DFT results

compound & symmetry & case & method & result \\
\hline
NiAs-type TiSe & P63/mmc & (11-20) surface, 10.1 Å film & HSE06 & calculated bandgap energy 0.0 eV \\
MgMn$_{2}$Rh$_{3}$ & P4/mmm & Vac$_{\mathrm{Rh}}^{0}$ (14-fold site), supercell of 24 atoms & r2SCAN & mean outward relaxation of the nearest neighbours around the defect -0.005 Å; maximum host-atom displacement Δr$_{max}$ 0.013 Å \\